Calculated properties

We ran DFT (r2SCAN) on tetragonal NiTc2U (No. 139) and found that its V/N is 15.2 Å3/atom.
When monoclinic NbMgLaCaO6 (No. 7) (NSP calculation) is calculated with DFT (r2SCAN), the V/N is 12.3 Å3/atom.
When Cu2GeSe2S (Cmc21) is calculated with HSE06+D3, the V/N is 19.8 Å3/atom.
We ran hybrid DFT (HSE06) on monoclinic La2C2Se (No. 15) and found that its V/N is 21.7 Å3/atom.